Compound, System, Method, Remark, Theoretical pre-reaction bandgap of the thin slab with surface states [eV], E_HOMO − E_vac of the slab before reaction [eV], E_LUMO − E_vac of the slab before reaction [eV]
"SiO2 (amorphous, free surface OH: 1.4 nm⁻²)", "etch step (*O)2SiF2 + HF(g) → (*O)SiF3 + *OH (HF breaking the Si-O back bond, with a neighbouring group of the surface as the proton's relay; once the site has reacted with 1 HF), Si site with initial bond lengths Si-F 1.58, 1.58 Å and Si-O 1.59, 1.60 Å, breaking the 1.60 Å bond, 1.45 nm² cell", HSE06-D3(BJ)//r²SCAN+rVV10, "one patch of a glass that a learned potential made; one site of one small amorphous model; the surface is metastable, as it has a lower form", 7.01, -9.08, -2.07